DFT results

We ran ωB97X-D3(BJ) on gaseous ReO3(NH2)⁻ (doublet, anion of: amidotrioxorhenium) and found that its widest O–Re–O angle is 116 deg.